When an unsupported (001) nanosheet comprising 6 cationic layers of m-HfO₂ (P21/c) (2×1 supercell, non-passivated, 1 La_Hf and 1 F_O in each 53 Å² cell, dopants placed in the interior (middle) layers) is calculated with r2SCAN on r2SCAN+rVV10 geometries (remark: not checked against measurements), the La incorporation energy from hexagonal La₂O₃ and HF with monoclinic HfO₂ and H₂O formed is 0.178 eV per La and the absolute change on doping in the vacuum-level difference between the two faces is 0.35 eV.
When a Li interstitial adjacent to a Mg-on-Hf substitution (Liᵢ–Mg_Hf) in m-HfO₂ (charge -1, atom: Li with 5 O at 1.90 to 2.07 Å, 1 Mg at 2.30 Å and 1 Hf at 2.71 Å, part of the defect) is calculated with DFT-r2SCAN, the ground-state Bader charge of Li is 0.84 e.